DFT results

At the HSE06 level, C on Si's site with added H near the interface of nitrided SiO2 on 4H-SiC(11-20) (2.3 Å into the 4H-SiC from interface 1) (remark: one site in one model; the passivant doesn't stay bonded at the defect) shows an integrated spin density in charge state +1 of 0.00 μ_B.